DFT-PBEsol run on tetragonal Mo6TaV (P4/mmm), neutral vanadium on the molybdenum site (site 1 of 3), 32-atom cell, μi = μi(pure element) finished: ΔEf = -0.11 eV
MACE-MPA-0 (machine-learned potential) run on tetragonal GaPtSi (P4/nmm), neutral platinum on the silicon site (PtSi), 24-atom cell, μi = μi(pure element) finished: ΔEf = 0.45 eV